DFT results

1. ordered Hf0.5Ti0.5Ge(010) (#38), 5.7 Å thin film: DFT (PBEsol) surface formation energy 1.80 J/m^2
2. ordered ZrAs1.25P0.75 (#6), Sb_As (site 3 of 5), with 20% antimony: DFT (LDA) DOS near E_F (about ±0.4 eV) 0.200 states/eV per atom